DFT results

DFT-LDA gives Mn2SnF6 in P-31m a highest spin magnetic moment among all atomic sites of 4.846 μ_B.
SG4 predicts that ordered ZnAl1.5In0.5SiN4 in C2 has a mean atomic volume of 11 Å3/atom.
MS0 predicts that the ordered Mg0.5Zn0.5Se(010) surface in Pmc2_1 (21.3 Å slab) has an IP of 6.0 eV.
SevenNet-0 (machine-learned potential) gives trigonal K2GeF6 an elastic stiffness c44 of 5.37 GPa, a Poisson's ratio (Voigt–Reuss–Hill average) of 0.329, a longitudinal wave speed cL in a polycrystal of 3.517 km s⁻¹, a transverse wave speed cT in a polycrystalline solid of 1.776 km s⁻¹ and a Debye temperature (elastic) of 239.4 K.
SG4 gives Ni2PdSn4 in C2/m a DOS within ~0.4 eV of EF of 0.371 states/eV per atom.
HSE12s gives Mg2Sc2Pt3 in R-3m a DOS within ~0.4 eV of EF of 0.421 states/eV per atom.
PET-OMat-S (machine-learned potential) predicts that CuIrRu8Ni6 in C2/m has an enthalpy of formation of 0.2 eV per atom.
r²SCAN gives a neutral Al vacancy (V_Al) (4-fold site) in ZnAl5S8 in I-4m2 (28-atom supercell, referenced to the pure elements) a ΔEf of 0.3 eV.
HSE gives the LaBiO2Se(010) surface in P2_1/m (8.1 Å slab) a CBM depth below vacuum of 1.7 eV.
r²SCAN predicts that CsGeSbBr6 in P312 has a VRH shear modulus G of 3.75 GPa, a Hill-averaged Young's modulus of 10.20 GPa, an elastic stiffness c11 of 20.76 GPa, an elastic stiffness c12 of 12.38 GPa and an elastic stiffness c13 of 9.12 GPa.
DFT-LDA predicts that TiBrClI in P2_1/m (remark: doubtful: the cell's symmetry or starting geometry may have kept it from a lower structure) has a DOS within ~0.4 eV of EF of 1.188 states/eV per atom, a spin polarization near the Fermi level of 11.24 % and a highest spin magnetic moment among all atomic sites of 0.116 μ_B.
optPBE-vdW predicts that LN-type ZnTiO3 has an elastic stiffness c44 of 58.13 GPa, a Poisson's ratio (Voigt–Reuss–Hill average) of 0.322, a longitudinal wave speed cL in a polycrystal of 7.169 km s⁻¹, a transverse wave speed cT in a polycrystalline solid of 3.675 km s⁻¹ and a Debye temperature (elastic) of 556.5 K.
r²SCAN predicts that the SrI2(010) surface in Pbca (22.7 Å slab) has a CBM depth below vacuum of 2.5 eV.
SOGGA predicts that TiVO4 in Pmc2_1 (remark: doubtful) has a theoretical largest energy gap near the Fermi level of 2.021 eV.
MS0 predicts that Zr3SSe4Te in P3m1 has a DOS within ~0.4 eV of EF of 0.155 states/eV per atom.
HSE12s predicts that the BaRh4Sn6(001) surface in I-42m (4.8 Å slab) has a DOS within ~0.2 eV of EF of 0.474 states/eV per atom.
r²SCAN gives the (100) surface of MgCdO2 in Pmmn (9.4 Å film) a CBM depth below vacuum of 4.0 eV.
mBEEF predicts that an Au-for-Si substitution (Au_Si) in epsilon-FeSi-type NiSi (1/16 substitution) has a DOS within ~0.4 eV of EF of 0.314 states/eV per atom.
GW (G0W0@r²SCAN) predicts that CsScHgF6 in P312 has a theoretical largest energy gap near the Fermi level of 6.976 eV and a theoretical occupied-unoccupied gap of 6.976 eV.
B3LYP+SOC gives Cd3Zn3S4Te2 in Cm a theoretical largest energy gap near the Fermi level of 1.432 eV and a theoretical occupied-unoccupied gap of 1.432 eV.
GGA-PBEsol predicts that a Mn-for-Fe substitution (Mn_Fe) in delafossite CuFeO2 (1/7 substitution) (remark: doubtful: it relaxed to a cell whose proportions differ from the given one's by over 8%) has a DOS within ~0.4 eV of EF of 0.542 states/eV per atom, a spin polarization near the Fermi level of -84.76 %, a total magnetization of the cell of 8.019 μ_B and a highest spin magnetic moment among all atomic sites of 2.310 μ_B.
HSE gives the Ru5Ir4(100) surface in I4/mmm (12.1 Å slab) (remark: doubtful: it includes the strain energy of another functional's geometry) a γ_surf of 3.4 J/m^2.
r²SCAN predicts that a Co-for-Zn substitution (Co_Zn) (site 1 of 2) in α-Zn3V2O8 (1/6 substitution) has an energy of substitution of 0.8 eV.
r²SCAN predicts that the Ni3In2(10-11) surface in P6_3/mmc (8.5 Å slab) has a theoretical Eg of 0.0 eV.
DFT-LDA gives Sn6GaBi in P4/mmm (remark: doubtful: it includes the strain energy of another functional's geometry) an enthalpy of formation of 0.1 eV per atom.
GGA-PBEsol gives the (001) surface of VW in Imma (8.7 Å film) a work function Φ of 4.9 eV.
r²SCAN predicts that a P-for-N substitution (P_N) (next to 1 Hf and 5 Ti) in ordered Hf0.25Zr0.5Ti1.25N in Pmm2 (1/12 substitution) has an energy of substitution of 2.1 eV.
r²SCAN predicts that an As-for-Ge substitution (As_Ge) (next to 4 Sn) in Sn5Ge7 in P3 (1/21 substitution) has an energy of substitution of 0.0 eV.
r²SCAN+D3(BJ)-ATM gives Sr2Ag4BiSb3 in C222 a DOS within ~0.4 eV of EF of 0.228 states/eV per atom.
WC predicts that a Ru-for-Mg substitution (Ru_Mg) in chalcopyrite MgSiP2 (1/10 substitution) has a total magnetization of the cell of 2 μ_B and a highest spin magnetic moment among all atomic sites of 0.994 μ_B.
PET-OMat-S (machine-learned potential) predicts that a neutral Zr vacancy (V_Zr) in Zr2S in P6_3/mmc (supercell size: 24 atoms, chemical potential limit: S-rich) has a ΔEf of 1.1 eV.
GGA-PBEsol gives ordered Hg0.5Zn0.5Se0.5Te0.5 in P3m1 an elastic stiffness c44 of 15.13 GPa, a Poisson's ratio (Voigt–Reuss–Hill average) of 0.343, a longitudinal wave speed cL in a polycrystal of 3.229 km s⁻¹, a transverse wave speed cT in a polycrystalline solid of 1.577 km s⁻¹ and a Debye temperature (elastic) of 173.0 K.